According to harmonic transition-state theory on RPBE//rev-vdW-DF2, the reaction chain-C6* → CCCCC* + C* on Al/Sc-terminated Al3Sc(111) (chain-C6: a chain of bare carbon atoms) (remark: the surface itself rearranges) has a log₁₀ of the forward rate constant kf (s⁻¹) at 200 °C of -5.0, a log₁₀ of the forward rate constant kf (s⁻¹) at 300 °C of -1.9 and a log₁₀ of the forward rate constant kf (s⁻¹) at 400 °C of 0.3.
At the DD-PBE0 on r2SCAN geometries level, an added Cu atom in a-Y₂Si₂O₇ (charge state q = 0, arithmetic mean over cells) (remark: not checked against measurements; a learned potential made the glass; charge or spin leaves the guest in some cells; a saddle is unconfirmed) shows a migration barrier over 10 Å from the lowest-energy site of 1.50 eV.
According to r2SCAN, Ga-site P at the 90° As-core Shockley partial in cubic GaAs (F4̄3m) (Burgers vector 1/6⟨112⟩, line along ⟨110⟩, glide plane (111), core structure: glide set, with the double-period reconstruction, one defect per 16.0 Å of line) (remark: this method missed its lab check in Si; the core shifts or is rebuilt, so it depends on the defects' spacing) has a defect–dislocation binding energy for q = 0, positive for attraction of 1.36 eV.
According to PBE0-D3(BJ)//ωB97X-D3(BJ), the gas-phase ion-pair formation e⁻ + SiMe2(OH)2 → SiMe(OH)2⁺ + CH3⁻ + e⁻ (remark: not checked against measurements) has a thermodynamic energy threshold E_thr at 0 K of 10.36 eV.
At the r2SCAN+rVV10 level, Ru(0001) + 1.3 H/nm² (adsorbed on the bare surface) (cell area 0.76 nm²) (remark: from a provisional projection) shows an avg. H-Ru ICOHP (fcc hollow, added H bonded to 3 Ru) of -1.59 eV and a mean H–Ru bond index ICOBI at the fcc adsorption site (added H coordinated by 3 Ru) of 0.23.
According to HSE06 on r2SCAN geometries, an O atom (bonded to 3 In and 1 Ga; 2.57 Å from the defect) at an O vacancy holding one H (charge +1; as H on metal; the missing O was bonded to 2 In and 2 Ga; nearest metals In at 2.0 Å, Ga at 2.3 Å, In at 2.3 Å, Ga at 2.4 Å and In at 2.9 Å) in amorphous mixed oxide of indium, gallium and zinc in the atomic proportions 3:2:1 (remark: such values missed their lab check; a learned potential made the glass; the sign means little, as η is near 1) has a ¹⁷O quadrupole coupling constant (C_Q) of 1.75 MHz.
According to transition-state theory on r2SCAN+rVV10, the reaction HfCp(NMe2)3 → Hf(C5H5)(NMe2)2* + NMe2* (HfCp(NMe2)3 = (cyclopentadienyl)tris(dimethylamido)hafnium) at a full inhibitor layer of butyl(dimethylamino)dimethylsilane (bound by SiMe2(nBu)(NMe2) → SiC8H20N* + ½ H2; 1.3 per nm²), less one molecule per cell, on Cu(111) (clean surface) (10 Pa gas pressure, 1.48 nm² cell) (remark: not checked against measurements; the inhibitors move aside, over an unknown barrier; the product can fall back, so it assumes a further step that takes 1 s; with estimated vibrations) has a log10 of the net turnover frequency in s⁻¹ at 150 °C, neglecting competing reactions of -2.1, a log10 of the net turnover frequency in s⁻¹ at 250 °C, neglecting competing reactions of -4.8 and a log10 of the net turnover frequency in s⁻¹ at 350 °C, neglecting competing reactions of -6.8.
According to r2SCAN+rVV10, HCl on fluorinated anatase TiO₂(101), 5.2 terminal + 5.2 bridging F per nm² (0.86 intact molecules per nm²) (remark: not checked against measurements) has an energy of adsorption, negative when adsorption is favorable of -0.21 eV.
According to B3LYP-D4/C-PCM with no outer waters, [MoO₃(C₂H₃O₂)(OH)]²⁻(aq) (distorted trigonal bipyramidal, singlet, ligand bound by 1 carboxyl O; ligand, in any protonation state: acetate) has a r(Mo–O_carboxyl) of 2.482 Å, a shortest bond length from Mo to oxo of 1.741 Å, a longest bond length from Mo to oxo of 1.746 Å and a Mo–OH bond length of 1.955 Å.
According to PBEsol, a 5-atom Ta cluster on bare θ-TaN(0001), ending in Ta (lowest in energy among the heaped or upright isomers) has a min. d(Ta–Ta), intracluster of 2.52 Å, a shortest adsorbate–Ta(surface) distance of 2.68 Å, a Bader net charge on the supported cluster (positive = electron-deficient) of -0.17 e, a sum of the Hirshfeld spin moments of the cluster atoms of 0.0 Bohr magnetons and a cluster/support interaction energy with the isolated cluster kept at its adsorbed geometry (positive for attraction) of 17.98 eV.
At the PW6B95-D3(BJ)//ωB97X-D3(BJ) level, the reactant adduct in the vapor-phase ligand-exchange step ZnCl₂ + AlH(CH₃)₂ → ZnHCl + Al(CH₃)₂Cl (in the singlet electronic state) (remark: not checked against measurements) shows an enthalpy relative to the separated reactants at 298 K of -93.2 kJ mol⁻¹.
According to scalar-relativistic r2SCAN, an isolated neutral Ar–Co atom pair (lowest electronic state obtained, classical binary collision, repulsive part of the potential only, energy in the centre-of-mass frame) (remark: not checked against measurements) has a MTCS at 100 eV of 3.04 Å², a MTCS at 300 eV of 1.79 Å², a MTCS at 1000 eV of 0.958 Å² and a MTCS at 3000 eV of 0.456 Å².
At the r2SCAN+rVV10 level, polar orthorhombic (Pca21) Hf0.5Zr0.5O2 with In on 18.8% of the cation sites and compensating vacancies on 4.69% of the O sites (stress-free, one quasi-random Hf13Zr13In6O61 cell, single domain, axis 1 the long one and 3 along the polarization as counted from fluorite) (remark: not checked against measurements; the polar phase is strongly distorted; a more distorted form of the stress-free polar phase is lower) shows an elastic constant C44 of 65 GPa, an elastic constant C55 of 62 GPa and an elastic constant C66 of 83 GPa.
According to r2SCAN, a Ga atom (neighbours O at 1.82, 1.89, 1.91 and 1.92 Å; nearest metal Ga at 3.11 Å; 1.91 Å from the defect) at an O vacancy (charge +2; the missing O was bonded to 4 Ga; nearest metals Ga at 1.9 Å, Ga at 2.1 Å, Ga at 2.2 Å, Ga at 2.4 Å and Ga at 3.6 Å) in amorphous Ga-Zn oxide (Ga:Zn = 5:1) (remark: such values missed their lab check; a learned potential made the glass) has a ⁷¹Ga QCC (C_Q) of -20.8 MHz and an EFG asymmetry parameter η of 0.31.
According to HSE06 on r2SCAN+rVV10 geometries, rock salt-type GaN:Mg,Nb (16.7% Mg, 8.33% Nb, relative to all cations) (fully relaxed Ga₃₆Mg₈Nb₄N₄₈ supercell, one special quasi-random structure) (remark: this method missed its lab check) has a theoretical E_gap (counting any defect levels) of 2.54 eV.
At the PBEsol level, grain boundary diffusion of Ni along the Σ5 (210)[001] symmetric tilt grain boundary in fcc Ag (remark: the same calculation in r2SCAN missed its lab check; may depend on the cell's width) shows a ΔE for moving the solute from its most stable bulk Ag site to the segregation site (negative = downhill) of -0.29 eV.
At the rev-vdW-DF2 level, surface-bound CH₂C(CH₂)N on aluminum-terminated θ-CuAl₂(001) (remark: the surface itself rearranges) shows a d_min(C–Al), adsorbate C to surface Al of 2.05 Å, a d_min(N–Al), adsorbate N to surface Al of 1.88 Å, a longest carbon-hydrogen bond length in the adsorbate of 1.10 Å, a max. C-C bond length (adsorbate) of 1.47 Å and a C–N bond length in the adsorbate of 1.34 Å.
At the r2SCAN+rVV10//rev-vdW-DF2 level, the reaction Mo((CH3)3CNH)((CH3)3CN)(NH)* → Mo((CH3)3CNH2)((CH3)3CN)N* on Mo/N-terminated β-Mo2N(001) (remark: the same calculation in rev-vdW-DF2 missed its lab check) shows an activation energy from the adsorbed reactant of 2.08 eV.
According to rev-vdW-DF2, CH₂CH_ads → C₂H₂_ads + H_ads on silicon-terminated Mo₃Si(110) has a r(C···H) of the scissile bond in the transition structure of 1.72 Å, a magnitude of the TS imaginary frequency with the slab atoms held fixed of 738 cm⁻¹, a Bader charge on the adsorbate in the transition state (net) of -1.35 e and a ΔZPE‡ (forward) of -0.17 eV.
At the transition-state theory on HSE06-D3(BJ)//r2SCAN+rVV10 with a ωB97M-V cluster correction level, the etch step (*O)SiF3 + H2S(g) → *OH + SiF3(SH)(g) (H2S breaking the last Si-O back bond; once the site has reacted with 1 HF) on α-quartz SiO2(0001) with 9.7 geminal silanols per nm² (1.44 nm² cell) (remark: r2SCAN+rVV10 missed its lab check on barriers) shows a base-10 logarithm of the reaction rate in s⁻¹ per unoccupied site, starting from the gaseous reactant at 1 Torr and 25 °C of -26.9, a base-10 logarithm of the reaction rate in s⁻¹ per unoccupied site, starting from the gaseous reactant at 1 Torr and 250 °C of -15.0, a base-10 logarithm of the reaction rate in s⁻¹ per unoccupied site, starting from the gaseous reactant at 1 Torr and 600 °C of -8.5, a log10(k/s⁻¹) for barrier crossing from the adsorbed state at 25 °C of -23.3, a log10(k/s⁻¹) for barrier crossing from the adsorbed state at 250 °C of -8.8 and a log10(k/s⁻¹) for barrier crossing from the adsorbed state at 600 °C of -1.0.
At the ωB97M-V/SMD//B3LYP-D4 with no outer waters level, the aqueous conversion of [Cu(OH)2(H2O)3] (square pyramidal, doublet) to [Cu(OH)2(H2O)] (T-shaped, doublet) (H₂O(l) used to balance the equation) (remark: not checked against measurements) shows a standard free energy change ΔG° at 25 °C of 14.8 kJ mol⁻¹.
At the r2SCAN level, hcp-Os symmetric tilt GB, GB plane (101̄6), tilt axis [12̄10] (remark: not checked against measurements) shows a work of separation from the relaxed surface energies of the pristine crystal of 5.23 J/m^2 and an ideal work of cleavage of the bulk crystal on the GB planes of 7.35 J/m^2.
At the r2SCAN-D4//ωB97X-D3(BJ) level, the gas-phase dissociative electron attachment e⁻ + GeHMe3 → GeHMe2 + CH3⁻ (remark: not checked against measurements) shows a thermodynamic energy threshold E_thr at 0 K of 3.27 eV.
According to rev-vdW-DF2, the band of the antisymmetric Mo-C stretch of C bonded to Mo and O (mixed with the skeletal bend at C bonded to Mo and O; 2 modes per cell) at the reacting site after the step Mo(CO)6 → Mo(CO)5* + CO on β-Si₃N₄(0001) with 6.0 NH₂/nm² and 6.0 NH/nm² (simulation cell of 1.5 nm²) (remark: the product may have lower forms) has a mean bond length ⟨r⟩ of the stretching bonds of 2.041 Å.